Simulation summary

wurtzite Al0.67Sc0.33N(0001) capacitor with short-circuited Nb(110) electrodes, 8 cation planes thick, ordered alloy with zigzag chains of the rarer cation, bcc Nb strained to fit the film, abrupt single-domain model, planes counted from the interface that the polarization points away from by r²SCAN+rVV10 (remark: not checked against measurements; the electrode is strained by up to 5.1%) => out-of-plane polar shift between the cation and anion sublattices at cation layer 1 0.55 angstrom, out-of-plane polar shift between the cation and anion sublattices at cation layer 2 0.51 angstrom, out-of-plane polar shift between the cation and anion sublattices at cation layer 3 0.51 angstrom, out-of-plane polar shift between the cation and anion sublattices at cation layer 4 0.51 angstrom, out-of-plane polar shift between the cation and anion sublattices at cation layer 5 0.51 angstrom, out-of-plane polar shift between the cation and anion sublattices at cation layer 6 0.51 angstrom
Ag(001)/P4mm-KNbO3(001)/Ag(001) junction in short circuit, 17 cation planes thick, ending in KO, fcc Ag strained to fit the film, abrupt single-domain model, planes counted from the interface that the polarization points away from by r²SCAN+rVV10 (remark: not checked against measurements) => out-of-plane polar shift between the cation and anion sublattices at cation layer 1 0.26 angstrom, out-of-plane polar shift between the cation and anion sublattices at cation layer 2 0.04 angstrom, out-of-plane polar shift between the cation and anion sublattices at cation layer 3 0.07 angstrom, out-of-plane polar shift between the cation and anion sublattices at cation layer 4 0.08 angstrom, out-of-plane polar shift between the cation and anion sublattices at cation layer 5 0.04 angstrom, out-of-plane polar shift between the cation and anion sublattices at cation layer 6 0.08 angstrom
wurtzite Al0.67Sc0.33N(0001) capacitor with short-circuited Pt(111) electrodes, 8 cation planes thick, ordered alloy with zigzag chains of the rarer cation, fcc Pt strained to fit the film, abrupt single-domain model, with 1/3 H added for each outermost cation at its top interface, polarized away from the top interface, planes counted from the interface that the polarization points away from by r²SCAN+rVV10 (remark: not checked against measurements) => out-of-plane polar shift between the cation and anion sublattices at cation layer 1 0.41 angstrom, out-of-plane polar shift between the cation and anion sublattices at cation layer 2 0.51 angstrom, out-of-plane polar shift between the cation and anion sublattices at cation layer 3 0.52 angstrom, out-of-plane polar shift between the cation and anion sublattices at cation layer 4 0.51 angstrom, out-of-plane polar shift between the cation and anion sublattices at cation layer 5 0.51 angstrom, out-of-plane polar shift between the cation and anion sublattices at cation layer 6 0.51 angstrom
(001)-oriented SrRuO3/P4mm-PbTiO3/SrRuO3 heterostructure with RuO2-terminated electrodes under short-circuit boundary conditions, 17 cation planes thick, ending in PbO, cubic perovskite SrRuO3 strained to fit the film, abrupt single-domain model, with Ba in place of all the outermost cations at its top interface, polarized toward the top interface, planes counted from the interface that the polarization points away from by r²SCAN+rVV10 (remark: not checked against measurements) => out-of-plane polar shift between the cation and anion sublattices at cation layer 1 0.22 angstrom, out-of-plane polar shift between the cation and anion sublattices at cation layer 2 0.15 angstrom, out-of-plane polar shift between the cation and anion sublattices at cation layer 3 0.22 angstrom, out-of-plane polar shift between the cation and anion sublattices at cation layer 4 0.18 angstrom, out-of-plane polar shift between the cation and anion sublattices at cation layer 5 0.21 angstrom, out-of-plane polar shift between the cation and anion sublattices at cation layer 6 0.18 angstrom
wurtzite Al0.67Sc0.33N(0001) film sandwiched between Ti-terminated TiN(111) electrodes under short-circuit conditions, 12 cation planes thick, ordered alloy with zigzag chains of the rarer cation, rock-salt TiN strained to fit the film, abrupt single-domain model, planes counted from the interface that the polarization points away from by r²SCAN+rVV10 (remark: not checked against measurements; the electrode is strained by up to 5.6%) => out-of-plane polar shift between the cation and anion sublattices at cation layer 1 0.62 angstrom, out-of-plane polar shift between the cation and anion sublattices at cation layer 2 0.52 angstrom, out-of-plane polar shift between the cation and anion sublattices at cation layer 3 0.52 angstrom, out-of-plane polar shift between the cation and anion sublattices at cation layer 4 0.53 angstrom, out-of-plane polar shift between the cation and anion sublattices at cation layer 5 0.53 angstrom, out-of-plane polar shift between the cation and anion sublattices at cation layer 6 0.53 angstrom
MFM capacitor of tetragonal (P4mm) KNbO3 (001) with its Ni-terminated NiAl(001) top and bottom electrodes shorted, 17 cation planes thick, ending in NbO2, CsCl-type NiAl strained to fit the film, abrupt single-domain model, planes counted from the interface that the polarization points away from by r²SCAN+rVV10 (remark: not checked against measurements) => out-of-plane polar shift between the cation and anion sublattices at cation layer 1 0.09 angstrom, out-of-plane polar shift between the cation and anion sublattices at cation layer 2 0.10 angstrom, out-of-plane polar shift between the cation and anion sublattices at cation layer 3 0.14 angstrom, out-of-plane polar shift between the cation and anion sublattices at cation layer 4 0.09 angstrom, out-of-plane polar shift between the cation and anion sublattices at cation layer 5 0.14 angstrom, out-of-plane polar shift between the cation and anion sublattices at cation layer 6 0.08 angstrom
V(001)/P4mm-BaTiO3(001)/V(001) junction in short circuit, 16 cation planes thick, ending in TiO2 below and BaO above, bcc V strained to fit the film, abrupt single-domain model, polarized away from the top interface, reached by spontaneous reversal from the opposite polarity, planes counted from the interface that the polarization points away from by r²SCAN+rVV10 (remark: not checked against measurements; the electrode is strained by up to 5.9%) => out-of-plane polar shift between the cation and anion sublattices at cation layer 1 0.56 angstrom, out-of-plane polar shift between the cation and anion sublattices at cation layer 2 0.25 angstrom, out-of-plane polar shift between the cation and anion sublattices at cation layer 3 0.21 angstrom, out-of-plane polar shift between the cation and anion sublattices at cation layer 4 0.20 angstrom, out-of-plane polar shift between the cation and anion sublattices at cation layer 5 0.17 angstrom, out-of-plane polar shift between the cation and anion sublattices at cation layer 6 0.17 angstrom
a shorted capacitor of polar (Pca21) Hf0.5Zr0.5O2 (111) between Ru(0001) electrodes, 6 cation planes thick, ordered alloy, hcp Ru strained to fit the film, abrupt single-domain model, polarization counted from cubic fluorite, polarized from bottom to top, with one added H atom just above cation plane 5 from the bottom (by its place in the cubic fluorite), one per 45 Å², neutral cell, planes counted from the interface that the polarization points away from by r²SCAN+rVV10 (remark: not checked against measurements) => out-of-plane polar shift between the cation and anion sublattices at cation layer 1 0.15 angstrom, out-of-plane polar shift between the cation and anion sublattices at cation layer 2 0.18 angstrom, out-of-plane polar shift between the cation and anion sublattices at cation layer 3 0.17 angstrom, out-of-plane polar shift between the cation and anion sublattices at cation layer 4 0.17 angstrom, out-of-plane polar shift between the cation and anion sublattices at cation layer 5 0.17 angstrom, out-of-plane polar shift between the cation and anion sublattices at cation layer 6 0.35 angstrom
short-circuited Ti(0001)/ZrO2(111)/Ti(0001) capacitor with a polar Pca2_1 film, 6 cation planes thick, hcp Ti strained to fit the film, single domain, polarization counted from cubic fluorite, planes counted from the interface that the polarization points away from by r²SCAN+rVV10 (remark: not checked against measurements; the electrode is strained by up to 7.4%; an electrode reconstructed; an interface reacted) => out-of-plane polar shift between the cation and anion sublattices at cation layer 1 0.20 angstrom, out-of-plane polar shift between the cation and anion sublattices at cation layer 2 0.18 angstrom, out-of-plane polar shift between the cation and anion sublattices at cation layer 3 0.18 angstrom, out-of-plane polar shift between the cation and anion sublattices at cation layer 4 0.18 angstrom, out-of-plane polar shift between the cation and anion sublattices at cation layer 5 0.18 angstrom, out-of-plane polar shift between the cation and anion sublattices at cation layer 6 -0.16 angstrom
a shorted capacitor of tetragonal (P4mm) KNbO3 (001) between NiO2-ended LaNiO3(001) electrodes, 17 cation planes thick, ending in KO, cubic perovskite LaNiO3 strained to fit the film, abrupt single-domain model, planes counted from the interface that the polarization points away from by r²SCAN+rVV10 (remark: not checked against measurements) => out-of-plane polar shift between the cation and anion sublattices at cation layer 1 -0.03 angstrom, out-of-plane polar shift between the cation and anion sublattices at cation layer 2 0.03 angstrom, out-of-plane polar shift between the cation and anion sublattices at cation layer 3 0.04 angstrom, out-of-plane polar shift between the cation and anion sublattices at cation layer 4 0.09 angstrom, out-of-plane polar shift between the cation and anion sublattices at cation layer 5 0.06 angstrom, out-of-plane polar shift between the cation and anion sublattices at cation layer 6 0.11 angstrom
Cr(001)/P4mm-PbTiO3(001)/Cr(001) junction in short circuit, 17 cation planes thick, ending in PbO, bcc Cr strained to fit the film, abrupt single-domain model, planes counted from the interface that the polarization points away from by r²SCAN+rVV10 (remark: not checked against measurements) => out-of-plane polar shift between the cation and anion sublattices at cation layer 1 0.60 angstrom, out-of-plane polar shift between the cation and anion sublattices at cation layer 2 0.39 angstrom, out-of-plane polar shift between the cation and anion sublattices at cation layer 3 0.54 angstrom, out-of-plane polar shift between the cation and anion sublattices at cation layer 4 0.37 angstrom, out-of-plane polar shift between the cation and anion sublattices at cation layer 5 0.50 angstrom, out-of-plane polar shift between the cation and anion sublattices at cation layer 6 0.35 angstrom
a shorted capacitor of wurtzite Al0.86Sc0.14N (0001) between Mo(111) electrodes, 8 cation planes thick, ordered alloy with zigzag chains of the rarer cation, bcc Mo strained to fit the film, abrupt single-domain model, planes counted from the interface that the polarization points away from by r²SCAN+rVV10 (remark: not checked against measurements; the electrode is strained by up to 5.8%) => out-of-plane polar shift between the cation and anion sublattices at cation layer 1 0.55 angstrom, out-of-plane polar shift between the cation and anion sublattices at cation layer 2 0.55 angstrom, out-of-plane polar shift between the cation and anion sublattices at cation layer 3 0.56 angstrom, out-of-plane polar shift between the cation and anion sublattices at cation layer 4 0.55 angstrom, out-of-plane polar shift between the cation and anion sublattices at cation layer 5 0.55 angstrom, out-of-plane polar shift between the cation and anion sublattices at cation layer 6 0.57 angstrom
Al(001)/P4mm-BaTiO3(001)/Al(001) junction in short circuit, 16 cation planes thick, ending in TiO2 below and BaO above, fcc Al strained to fit the film, abrupt single-domain model, polarized toward the top interface, polarity named as it started, planes counted from the interface that the polarization points away from by r²SCAN+rVV10 (remark: not checked against measurements; the film lost most of its polarization as it relaxed; an electrode reconstructed) => out-of-plane polar shift between the cation and anion sublattices at cation layer 1 0.23 angstrom, out-of-plane polar shift between the cation and anion sublattices at cation layer 2 0.14 angstrom, out-of-plane polar shift between the cation and anion sublattices at cation layer 3 0.15 angstrom, out-of-plane polar shift between the cation and anion sublattices at cation layer 4 0.11 angstrom, out-of-plane polar shift between the cation and anion sublattices at cation layer 5 0.11 angstrom, out-of-plane polar shift between the cation and anion sublattices at cation layer 6 0.07 angstrom
Ag(001)/P4mm-PbZr0.5Ti0.5O3(001)/Ag(001) junction in short circuit, 17 cation planes thick, ending in PbO, ordered alloy, fcc Ag strained to fit the film, single domain, planes counted from the interface that the polarization points away from by r²SCAN+rVV10 (remark: not checked against measurements; an interface reacted) => out-of-plane polar shift between the cation and anion sublattices at cation layer 1 0.78 angstrom, out-of-plane polar shift between the cation and anion sublattices at cation layer 2 0.34 angstrom, out-of-plane polar shift between the cation and anion sublattices at cation layer 3 0.46 angstrom, out-of-plane polar shift between the cation and anion sublattices at cation layer 4 0.34 angstrom, out-of-plane polar shift between the cation and anion sublattices at cation layer 5 0.47 angstrom, out-of-plane polar shift between the cation and anion sublattices at cation layer 6 0.35 angstrom
wurtzite AlN(0001) film sandwiched between Al-terminated CoAl(001) electrodes under short-circuit conditions, 8 cation planes thick, CsCl-type CoAl strained to fit the film, abrupt single-domain model, planes counted from the interface that the polarization points away from by r²SCAN+rVV10 (remark: not checked against measurements) => out-of-plane polar shift between the cation and anion sublattices at cation layer 1 0.62 angstrom, out-of-plane polar shift between the cation and anion sublattices at cation layer 2 0.60 angstrom, out-of-plane polar shift between the cation and anion sublattices at cation layer 3 0.60 angstrom, out-of-plane polar shift between the cation and anion sublattices at cation layer 4 0.60 angstrom, out-of-plane polar shift between the cation and anion sublattices at cation layer 5 0.60 angstrom, out-of-plane polar shift between the cation and anion sublattices at cation layer 6 0.60 angstrom
shorted metal-insulator-metal capacitor with RuAl(110) electrodes and a wurtzite AlN(0001) dielectric, 8 cation planes thick, CsCl-type RuAl strained to fit the film, abrupt single-domain model, planes counted from the interface that the polarization points away from by r²SCAN+rVV10 (remark: not checked against measurements; the electrode is strained by up to 6.2%; an electrode reconstructed) => out-of-plane polar shift between the cation and anion sublattices at cation layer 1 0.58 angstrom, out-of-plane polar shift between the cation and anion sublattices at cation layer 2 0.59 angstrom, out-of-plane polar shift between the cation and anion sublattices at cation layer 3 0.59 angstrom, out-of-plane polar shift between the cation and anion sublattices at cation layer 4 0.59 angstrom, out-of-plane polar shift between the cation and anion sublattices at cation layer 5 0.59 angstrom, out-of-plane polar shift between the cation and anion sublattices at cation layer 6 0.59 angstrom
wurtzite Al0.67Sc0.33N(0001) film sandwiched between C-terminated TaC(111) electrodes under short-circuit conditions, 8 cation planes thick, ordered alloy with zigzag chains of the rarer cation, rock-salt TaC strained to fit the film, abrupt single-domain model, planes counted from the interface that the polarization points away from by r²SCAN+rVV10 (remark: not checked against measurements) => out-of-plane polar shift between the cation and anion sublattices at cation layer 1 0.40 angstrom, out-of-plane polar shift between the cation and anion sublattices at cation layer 2 0.53 angstrom, out-of-plane polar shift between the cation and anion sublattices at cation layer 3 0.52 angstrom, out-of-plane polar shift between the cation and anion sublattices at cation layer 4 0.51 angstrom, out-of-plane polar shift between the cation and anion sublattices at cation layer 5 0.52 angstrom, out-of-plane polar shift between the cation and anion sublattices at cation layer 6 0.52 angstrom
a shorted capacitor of wurtzite Al0.86Sc0.14N (0001) between Ru(0001) electrodes, 8 cation planes thick, ordered alloy with zigzag chains of the rarer cation, hcp Ru strained to fit the film, abrupt single-domain model, planes counted from the interface that the polarization points away from by r²SCAN+rVV10 (remark: not checked against measurements) => out-of-plane polar shift between the cation and anion sublattices at cation layer 1 0.55 angstrom, out-of-plane polar shift between the cation and anion sublattices at cation layer 2 0.56 angstrom, out-of-plane polar shift between the cation and anion sublattices at cation layer 3 0.56 angstrom, out-of-plane polar shift between the cation and anion sublattices at cation layer 4 0.56 angstrom, out-of-plane polar shift between the cation and anion sublattices at cation layer 5 0.56 angstrom, out-of-plane polar shift between the cation and anion sublattices at cation layer 6 0.56 angstrom
shorted metal-ferroelectric-metal structure of Pca2_1 ZrO2(111) with N-terminated MoN(0001) as top and bottom electrodes, 6 cation planes thick, NiAs-type MoN strained to fit the film, abrupt single-domain model, polarization counted from cubic fluorite, planes counted from the interface that the polarization points away from by r²SCAN+rVV10 (remark: not checked against measurements; an electrode reconstructed; the film became distorted at an interface) => out-of-plane polar shift between the cation and anion sublattices at cation layer 1 0.05 angstrom, out-of-plane polar shift between the cation and anion sublattices at cation layer 2 0.13 angstrom, out-of-plane polar shift between the cation and anion sublattices at cation layer 3 0.14 angstrom, out-of-plane polar shift between the cation and anion sublattices at cation layer 4 0.14 angstrom, out-of-plane polar shift between the cation and anion sublattices at cation layer 5 0.15 angstrom, out-of-plane polar shift between the cation and anion sublattices at cation layer 6 0.24 angstrom
wurtzite-phase GaN (0001) layer between two grounded N-terminated MoN (0001) contacts, 8 cation planes thick, NiAs-type MoN strained to fit the film, abrupt single-domain model, planes counted from the interface that the polarization points away from by r²SCAN+rVV10 (remark: not checked against measurements; an electrode reconstructed) => out-of-plane polar shift between the cation and anion sublattices at cation layer 1 0.65 angstrom, out-of-plane polar shift between the cation and anion sublattices at cation layer 2 0.67 angstrom, out-of-plane polar shift between the cation and anion sublattices at cation layer 3 0.67 angstrom, out-of-plane polar shift between the cation and anion sublattices at cation layer 4 0.67 angstrom, out-of-plane polar shift between the cation and anion sublattices at cation layer 5 0.67 angstrom, out-of-plane polar shift between the cation and anion sublattices at cation layer 6 0.67 angstrom
shorted metal-ferroelectric-metal structure of Pca2_1 Hf0.5Zr0.5O2(111) with W-terminated WN(0001) as top and bottom electrodes, 6 cation planes thick, ordered alloy, NiAs-type WN strained to fit the film, abrupt single-domain model, polarization counted from cubic fluorite, planes counted from the interface that the polarization points away from by r²SCAN+rVV10 (remark: not checked against measurements) => out-of-plane polar shift between the cation and anion sublattices at cation layer 1 0.19 angstrom, out-of-plane polar shift between the cation and anion sublattices at cation layer 2 0.20 angstrom, out-of-plane polar shift between the cation and anion sublattices at cation layer 3 0.20 angstrom, out-of-plane polar shift between the cation and anion sublattices at cation layer 4 0.20 angstrom, out-of-plane polar shift between the cation and anion sublattices at cation layer 5 0.19 angstrom, out-of-plane polar shift between the cation and anion sublattices at cation layer 6 0.23 angstrom
wurtzite Al0.67Sc0.33N(0001) film sandwiched between Si-terminated NiSi2(111) electrodes under short-circuit conditions, 8 cation planes thick, ordered alloy with zigzag chains of the rarer cation, fluorite-type NiSi2 strained to fit the film, abrupt single-domain model, planes counted from the interface that the polarization points away from by r²SCAN+rVV10 (remark: not checked against measurements) => out-of-plane polar shift between the cation and anion sublattices at cation layer 1 0.48 angstrom, out-of-plane polar shift between the cation and anion sublattices at cation layer 2 0.52 angstrom, out-of-plane polar shift between the cation and anion sublattices at cation layer 3 0.51 angstrom, out-of-plane polar shift between the cation and anion sublattices at cation layer 4 0.51 angstrom, out-of-plane polar shift between the cation and anion sublattices at cation layer 5 0.51 angstrom, out-of-plane polar shift between the cation and anion sublattices at cation layer 6 0.50 angstrom
a shorted capacitor of tetragonal (P4mm) PbTiO3 (001) between Pt(001) electrodes, 17 cation planes thick, ending in TiO2, fcc Pt strained to fit the film, abrupt single-domain model, with Nb in place of all the outermost cations at its top interface, polarized toward the top interface, planes counted from the interface that the polarization points away from by r²SCAN+rVV10 (remark: not checked against measurements) => out-of-plane polar shift between the cation and anion sublattices at cation layer 1 0.29 angstrom, out-of-plane polar shift between the cation and anion sublattices at cation layer 2 0.44 angstrom, out-of-plane polar shift between the cation and anion sublattices at cation layer 3 0.34 angstrom, out-of-plane polar shift between the cation and anion sublattices at cation layer 4 0.46 angstrom, out-of-plane polar shift between the cation and anion sublattices at cation layer 5 0.34 angstrom, out-of-plane polar shift between the cation and anion sublattices at cation layer 6 0.46 angstrom
wurtzite Al0.67Sc0.33N(0001) capacitor with short-circuited Al(111) electrodes, 8 cation planes thick, ordered alloy with zigzag chains of the rarer cation, fcc Al strained to fit the film, abrupt single-domain model, with 1/3 N removed for each outermost cation at its top interface, polarized toward the top interface, planes counted from the interface that the polarization points away from by r²SCAN+rVV10 (remark: not checked against measurements; an electrode reconstructed) => out-of-plane polar shift between the cation and anion sublattices at cation layer 1 0.47 angstrom, out-of-plane polar shift between the cation and anion sublattices at cation layer 2 0.49 angstrom, out-of-plane polar shift between the cation and anion sublattices at cation layer 3 0.50 angstrom, out-of-plane polar shift between the cation and anion sublattices at cation layer 4 0.49 angstrom, out-of-plane polar shift between the cation and anion sublattices at cation layer 5 0.49 angstrom, out-of-plane polar shift between the cation and anion sublattices at cation layer 6 0.49 angstrom